Computed values

monoclinic PuTl<sub>2</sub>LiBr<sub>6</sub> [P2<sub>1</sub>/c]
functional: r2SCAN+U
magnetic moment: 0.50 Bohr magnetons per atom

triclinic IrSr<sub>2</sub>Li<sub>3</sub>O<sub>6</sub> [P-1]
functional: r²SCAN
magnetic moment: 0.00 Bohr magnetons per atom

orthorhombic FeCu<sub>2</sub>Cl<sub>6</sub> [Ima2]
functional: r2SCAN+U+rVV10
magnetic moment: 0.00 Bohr magnetons per atom

trigonal PuAgNaI<sub>6</sub> [P312]
functional: r2SCAN+rVV10
magnetic moment: 0.00 Bohr magnetons per atom

Rb4K2Fe2O5 [C2/m]
functional: r2SCAN+U
magnetic moment: 0.00 Bohr magnetons per atom

monoclinic Pu<sub>2</sub>YTl<sub>3</sub>Te<sub>6</sub> [C2/m]
functional: r2SCAN+rVV10
magnetic moment: 0.00 Bohr magnetons per atom

CaCoPoO5 [C2/c]
functional: r2SCAN+U
magnetic moment: 0.00 Bohr magnetons per atom

orthorhombic Rh<sub>3</sub>MgB [Imm2]
functional: r²SCAN
magnetic moment: 0.09 Bohr magnetons per atom

Ni2O3 [Ia-3]
functional: r2SCAN+U
magnetic moment: 0.40 Bohr magnetons per atom

monoclinic Zn<sub>2</sub>CoLa<sub>8</sub> [C2/m]
functional: r²SCAN
magnetic moment: 0.00 Bohr magnetons per atom

V12Ga3P [Pmmm]
functional: r²SCAN
magnetic moment: 0.00 Bohr magnetons per atom

VFe2Ni9 [P4/mmm]
functional: r²SCAN
magnetic moment: 0.00 Bohr magnetons per atom

MgTi2Ir5B2 [P4/mbm]
functional: r²SCAN
magnetic moment: 0.00 Bohr magnetons per atom

tetragonal Pd<sub>9</sub>FeTa<sub>2</sub> [P4/mmm]
functional: r²SCAN
magnetic moment: 0.00 Bohr magnetons per atom

orthorhombic PuSr<sub>2</sub>KO<sub>5</sub> [Immm]
functional: r²SCAN
magnetic moment: 0.00 Bohr magnetons per atom

C20H12N4NiS8 [P-1]
functional: r2SCAN+rVV10
magnetic moment: 0.00 Bohr magnetons per atom

C8H16Br2CuN8O2 [P21/c]
functional: r2SCAN+rVV10
magnetic moment: 0.03 Bohr magnetons per atom

Ti3InB [Pm-3m]
functional: r²SCAN
magnetic moment: 0.00 Bohr magnetons per atom

monoclinic AuMnCl<sub>4</sub> [C2/c]
functional: r2SCAN+U+rVV10
magnetic moment: 0.00 Bohr magnetons per atom

rhombohedral Np<sub>3</sub>CeNa<sub>4</sub>Te<sub>8</sub> [R-3m]
functional: r2SCAN+rVV10
magnetic moment: 0.81 Bohr magnetons per atom

tetragonal Cu<sub>4</sub>Pd<sub>5</sub>Ni [P4/mmm]
functional: r²SCAN
magnetic moment: 0.00 Bohr magnetons per atom

orthorhombic NpPb<sub>2</sub>RbCl<sub>8</sub> [Pmmm]
functional: r2SCAN+rVV10
magnetic moment: 0.33 Bohr magnetons per atom

tetragonal iron oxyfluoride [P4<sub>2</sub>/m]
functional: r2SCAN+U
magnetic moment: 0.00 Bohr magnetons per atom

hexagonal CeLaH<sub>2</sub>S<sub>2</sub> [P-6m2]
functional: r²SCAN
magnetic moment: 0.17 Bohr magnetons per atom

tetragonal NiPu<sub>2</sub>Sb<sub>4</sub> [P-4m2]
functional: r2SCAN+rVV10
magnetic moment: 0.00 Bohr magnetons per atom

monoclinic MnCaBaF<sub>7</sub> [P2<sub>1</sub>/c]
functional: r2SCAN+U
magnetic moment: 0.00 Bohr magnetons per atom

Ba2AgPuO6 [C2/m]
functional: r²SCAN
magnetic moment: 0.00 Bohr magnetons per atom

K3MoO4 [Pmn21]
functional: r2SCAN+U
magnetic moment: 0.12 Bohr magnetons per atom

Sc2Fe2Si2C [C2/m]
functional: r²SCAN
magnetic moment: 0.00 Bohr magnetons per atom

tetragonal SnFeLa [P4/nmm]
functional: r²SCAN
magnetic moment: 0.00 Bohr magnetons per atom

6H-Ru<sub>2</sub>CdBa<sub>3</sub>O<sub>9</sub>
functional: r²SCAN
magnetic moment: 0.00 Bohr magnetons per atom

SrMg3Pd2 [P6/mmm]
functional: r²SCAN
magnetic moment: 0.07 Bohr magnetons per atom